## YbHg2P2 (space group P-3m1)
MACE-MPA-0 (machine-learned potential) results
VRH shear modulus G: 30.18 GPa
polycrystalline Young's modulus (Hill): 78.45 GPa
C11: 122.2 GPa
C12: 55.10 GPa
C13: 33.94 GPa
C33: 103.6 GPa

## MoRu6Co (space group Cmm2), -0.8% uniaxial strain along [010]
DFT-PBEsol results
cell volume per atom: 13.1 Å³/atom

## ReRuFeAl (space group F-43m)
optPBE-vdW results
net spin moment: 0.43 Bohr magnetons per atom

## CoAg (space group P3m1), on the lattice of CoCu
DFT-r2SCAN results
net spin moment: 0.85 Bohr magnetons per atom

## FeBi2O6 (space group Pnnm), 10 GPa
DFT-r2SCAN results
cell volume per atom: 12.7 Å³/atom

## IrCo4Al5 (space group P4/mmm)
DFT-HSE06 results
DOS near EF (about ±0.2 eV): 0.224 states/eV per atom

## Fe5Al (space group C2/m), spins ferromagnetic
DFT-r2SCAN results
DOS near EF (about ±0.2 eV): 0.669 states/eV per atom
spin polarization near the Fermi level: -46.10 %
largest local spin magnetic moment μ_spin: 2.687 Bohr magnetons

## NaCN (space group Cc), 0.5 GPa
WC results
CBM effective mass: 0.93 mₑ

## Nb3Mo3GaGe (space group R3)
r²SCAN+rVV10 results
cell volume per atom: 15.9 Å³/atom

## Zr2GaB (space group R-3m), +1% biaxial strain in the (11-20) plane
r²SCAN+SOC results
DOS near EF (about ±0.2 eV): 0.453 states/eV per atom
mean carrier speed at the Fermi energy: 4.776 10⁵ m/s
strain energy Es: 2.404 meV/atom
direction-averaged in-plane stress σip (positive for tension): 2.083 GPa

## Y2NiGa (space group P4/mmm)
DFT-r2SCAN results
DOS near EF (about ±0.2 eV): 0.590 states/eV per atom
mean carrier speed at the Fermi energy: 4.348 10⁵ m/s

## BaLaPSe (space group R3m), on the lattice of SrLaPSe
DFT-HSE06 results
calculated bandgap energy: 1.30 eV